Simulation summary

Compound, Case, Theory, Remark, Energy of segregation from the most favorable bulk Ru site (negative for exothermic segregation) [eV]
"O_i at the asymmetric 77° GB (9 -5 -4 -3)/(-3 8 -5 -7), hcp Ru", "MLFF-screened site, rank 60 out of 116 counting from the most stable, areal solute concentration 1.09 atoms/nm²", DFT-r2SCAN, not checked against measurements, -0.61